Calculated properties

With r²SCAN+rVV10, we obtain for the reaction aniline → C6H6N* + H* (by C-H scission) on pristine Cu(111) (supercell area of 0.88 nm²) a QTAIM charge of the reacting Cu atom at the transition state of 0.18 e, a QTAIM charge of the reacting C atom at the transition state of -0.20 e and a QTAIM charge of the reacting H atom at the transition state of -0.10 e.